Calculated properties

system of two uncharged Sr atoms in free space, lowest electronic state found, relative to the separated-atom limit by scalar-relativistic Hartree-Fock (remark: not checked against measurements) => interaction energy (0.7 Å apart) 730.6 eV, interaction energy (0.8 Å apart) 467.9 eV, interaction energy (0.9 Å apart) 313.0 eV, interaction energy (1 Å apart) 214.4 eV, interaction energy (1.1 Å apart) 149.7 eV, interaction energy (1.2 Å apart) 105.7 eV